Simulation summary

r2SCAN gives boron incorporated on the aluminum sublattice adjacent to sulfur incorporated on the nitrogen sublattice in wurtzite aluminum nitride a metastable (1+/0) CTL above the VBM of 4.50 eV and a metastable (0/1−) CTL above the VBM of 4.58 eV. r2SCAN predicts that NdAuIn(10-10) [No. 189] (terminated by half a plane of NdAuIn, with In beneath) has an isotropic part of the surface stress tensor (positive for tension) of 1.0 N/m. r²SCAN+rVV10 predicts that NaCrP2Se6 [No. 5] has a net spin moment of 0.30 Bohr magnetons per atom. r²SCAN+rVV10 gives the (100) surface of NH4AgMoS4 [I-4] (ending in S over S and H) an outward displacement of the outermost S atoms relative to the slab centre of 0.01 Å.